Calculated properties

We ran rev-vdW-DF2 on WNbP₂Cl₂ in P6̄m2 and found that its volume per atom is 17.8 A^3/atom.